DFT results

Formula; Symmetry; Case; Method; Remark; Result
SrAl2O4; Ama2, #40; nitrogen replacing oxygen (site 1 of 3), dopant: N, 3.12%; mBEEF; -; calculated occupied-unoccupied gap 1.358 eV
HfAgZn; P-6m2, #187; -; LDA; -; "mean density of states in a window of roughly ±0.2 eV centred on EF 0.559 states/eV per atom; ⟨vF⟩ 4.955 10⁵ m/s"
BaCoGa4; Pmma, #51; neutral antisite gallium on the cobalt sublattice, periodic cell with 24 atoms; GGA-PBEsol; -; mean density of states in a window of roughly ±0.4 eV centred on EF 0.366 states/eV per atom
RuCuZn2; -; (110) film, about 8 Å thick, with Ag for the outermost Cu; AM05; -; calculated Eg 0.00 eV
WMo4Si3; I4/mcm, #140; (101) surface, film thickness 4.4 Å; r2SCAN+SOC; doubtful: it includes the strain energy of another functional's geometry; surface energy σ 2.31 J/m²
powellite (CaMoO4); -; aluminum replacing molybdenum, dopant: Al, 25%; HISS; -; "calculated occupied-unoccupied gap 0.942 eV; total spin moment ms of the cell 3 Bohr magnetons; maximum local spin moment 0.653 Bohr magnetons"
ScAs; P6_3/mmc, #194; neutral scandium monovacancy, 32-atom supercell, Sc-rich conditions; PET-OMat-S (machine-learned potential); -; formation energy 4.92 eV
SnPt3S4Se4; Cm, #8; atomically thin sheet, 2L; TASK; doubtful; ionisation energy 6.01 eV
HgZn4Te5; I-4m2, #119; bismuth replacing tellurium (site 1 of 3), substituted fraction x = 1/25; GGA-PBEsol; doubtful; "total spin moment ms of the cell 0.144 Bohr magnetons; maximum local spin moment 0.019 Bohr magnetons"
ScNbO4; C2/m, #12; (100) surface, film thickness 12.3 Å; GGA-PBEsol; -; surface energy σ 1.02 J/m²
Ti4C2SbP; P-6m2, #187; (11-20) surface, film thickness 6.3 Å; HSE; doubtful: it includes the strain energy of another functional's geometry; surface energy σ 2.08 J/m²
Ca2HgSn; Fm-3m, #225; silver replacing mercury, substituted fraction x = 1/8; HSE; -; calculated occupied-unoccupied gap 0.000 eV
HfZr2Se2Te4; P1, #1; iodine replacing tellurium (site 1 of 4), substituted fraction x = 1/16; rVV10; -; mean density of states in a window of roughly ±0.4 eV centred on EF 0.323 states/eV per atom
A15 Nb3Rh; -; tin replacing rhodium, substituted fraction x = 1/8; GGA-PBEsol; -; energy of substitution 0.52 eV
Pt2Ni5; C2/m; -; PBEsol+DMFT; -; "largest persistent d-electron local moment in the paramagnet 0.329 Bohr magnetons; largest instantaneous d-shell magnetic moment 1.055 Bohr magnetons; quasiparticle mass renormalisation 1.927"
YMn2Si2; I4/mmm, #139; gallium replacing silicon, dopant: Ga, 25%; GGA-PBEsol; -; "mean density of states in a window of roughly ±0.4 eV centred on EF 0.676 states/eV per atom; near-EF spin polarization -13.57 %; total spin moment ms of the cell 7.496 Bohr magnetons; maximum local spin moment 1.957 Bohr magnetons"